At the DFT-r2SCAN level, PbMoF6 [I4/m] (remark: doubtful) shows a lattice constant a of 6.109 angstrom.